First-principles data

Formula; Symmetry; Functional; Result
LaYCo; P21/m; r2SCAN meta-GGA; "mean Bader atomic volume of lanthanum 31.8 Å^3; mean Bader atomic volume of yttrium 23.8 Å^3; mean Bader atomic volume of cobalt 24.1 Å^3"
ZnIn2TeS3; P1; r2SCAN+rVV10; "mean Bader atomic volume of zinc 14.3 Å^3; mean Bader atomic volume of indium 20.1 Å^3; mean Bader atomic volume of tellurium 38.7 Å^3; mean Bader atomic volume of sulfur 30.0 Å^3"
Pt8Ta; I4/mmm, No. 139; r2SCAN meta-GGA; "mean Bader atomic volume of tantalum 11.2 Å^3; mean Bader atomic volume of platinum 15.9 Å^3"
Ba3Pt4Zn7; C2/m; r2SCAN meta-GGA; "mean Bader atomic volume of barium 27.2 Å^3; mean Bader atomic volume of platinum 27.3 Å^3; mean Bader atomic volume of zinc 16.9 Å^3"
TaWNi6; Pmm2; r2SCAN meta-GGA; "mean Bader atomic volume of tantalum 12.4 Å^3; mean Bader atomic volume of tungsten 13.6 Å^3; mean Bader atomic volume of nickel 11.4 Å^3"
RhMnGe; Pnma, No. 62; r2SCAN meta-GGA; "mean Bader atomic volume of manganese 11.8 Å^3; mean Bader atomic volume of rhodium 17.9 Å^3; mean Bader atomic volume of germanium 15.0 Å^3"
YIr2B2; Fddd; r2SCAN meta-GGA; "mean Bader atomic volume of yttrium 14.9 Å^3; mean Bader atomic volume of iridium 20.3 Å^3; mean Bader atomic volume of boron 8.7 Å^3"
Ca6As3O2; I4/mmm, No. 139; r2SCAN meta-GGA; "mean Bader atomic volume of calcium 13.8 Å^3; mean Bader atomic volume of arsenic 43.2 Å^3; mean Bader atomic volume of oxygen 16.7 Å^3"